DFT results

According to r2SCAN+D3(BJ), Cu2Te in P21/c has a shortest distance from Cu to another atom of 2.558 Å.

According to r2SCAN, Cu3In2 in C2/m has a shortest distance from Cu to another atom of 2.467 Å.